DFT results

With N12, we obtain for a free-standing 2D crystal of Sc2Bi2Sb2Te9 (space group Cm, #8) (layer count 2) an E_vac − E_CBM of 3.9 eV.
With DFT (LDA), we obtain for a free-standing 2D crystal of CoCl3 (space group C2/m, #12) (layer count 3) an E_vac − E_CBM of 5.7 eV.
With DFT (r2SCAN), we obtain for perovskite CaCrO3(001) surface (5.2 Å thick film) (remark: not the ground state) an E_vac − E_CBM of 4.6 eV.
Calculations on NaSrAs(110) surface (space group F-43m, #216) (12.6 Å thick film) with optB88-vdW yield an E_vac − E_CBM of 3.0 eV.
With DFT (r2SCAN), we obtain for BiNbO4(010) surface (space group C2/c, #15) (5.6 Å thick film) an E_vac − E_CBM of 4.6 eV.
With r2SCAN+rVV10, we obtain for alpha-Ga2O3(11-20) surface (10.0 Å thick film) an E_vac − E_CBM of 5.3 eV. As measured, Ga2O3 (C2/m) has an electron affinity of 4 eV.
With HISS, we obtain for a sheet of TiSn2S2Se4 (space group C2/m) (1 layer) an E_vac − E_CBM of 5.5 eV.
Calculations on LaRuAsO(100) surface (space group P4/nmm, #129) (4.1 Å thick film) with DFT (r2SCAN) yield an E_vac − E_CBM of 4.0 eV.
With HSE06+D3, we obtain for a sheet of YHBrI (space group R3m) (1 layer) (remark: doubtful) an E_vac − E_CBM of 2.5 eV.
Calculations on ordered In0.6Al0.4Sb(100) surface (space group I-4m2, #119) (4.5 Å thick film) with DFT (LDA) yield an E_vac − E_CBM of 4.0 eV.
With vdW-DF2, we obtain for CdHg2S3(100) surface (space group I-4m2, #119) (8.3 Å thick film) an E_vac − E_CBM of 5.2 eV.
With r2SCAN+rVV10, we obtain for a free-standing 2D crystal of TiSnPtS6 (space group R3, #146) (layer count 3) (remark: doubtful: the cells may differ in a second way, such as a distortion that only some of them made, so their differences needn't come from the stated change) an E_vac − E_CBM of 5.7 eV.
With DFT (r2SCAN), we obtain for V2AgO6(100) surface (space group P-1, #2) (10.4 Å thick film) (remark: doubtful) an E_vac − E_CBM of 6.6 eV.
Calculations on the (100) surface of K2NiF4-type Ca2SiO4 (space group I4/mmm) (8.9 Å film) with hybrid DFT (HSE06) yield an E_vac − E_CBM of 1.3 eV.
Calculations on RbSrCl2Br(101) surface (space group P4/mbm, #127) (4.7 Å thick film) with DFT-PBEsol yield an E_vac − E_CBM of 2.5 eV.
With LAK, we obtain for K2TlBr3(001) surface (space group Immm, #71) (7.0 Å thick film) an E_vac − E_CBM of 1.3 eV.
Calculations on Ca2SnTe3(11-20) surface (space group P-3m1, #164) (11.1 Å thick film) with LAK yield an E_vac − E_CBM of 3.2 eV.
Calculations on the (001) surface of rock-salt SrS (space group Fm-3m) (14.9 Å film) with DFT (LDA) yield an E_vac − E_CBM of 2.5 eV.
With DFT (r2SCAN), we obtain for Rb2LiRhBr6(10-10) surface (space group P-3m1, #164) (18.9 Å thick film) an E_vac − E_CBM of 3.8 eV.
Calculations on the (100) surface of RbCl2 (space group I4/mmm) (9.0 Å film) with HISS yield an E_vac − E_CBM of 3.0 eV.
With hybrid DFT (HSE06), we obtain for ZnSiO3(010) surface (space group Pnc2, #30) (7.2 Å thick film) an E_vac − E_CBM of 3.1 eV.
Calculations on a film, in (001) orientation, of In2HfO5 (thickness ≈ 11 Å, indices referred to the ordered cell, Ga substituted for the outermost In) with DFT (r2SCAN) yield an E_vac − E_CBM of 4.4 eV.
With DFT (r2SCAN), we obtain for the (11-20) surface of GaAlSe3 (space group R3c) (12.9 Å film) (remark: doubtful: the cells may differ in a second way, such as a distortion that only some of them made, so their differences needn't come from the stated change) an E_vac − E_CBM of 5.0 eV.
With PBEsol+D3(BJ), we obtain for ordered Mg0.5Cd0.5S0.75Se0.25(010) surface (space group Cm, #8) (6.2 Å thick film) an E_vac − E_CBM of 3.7 eV.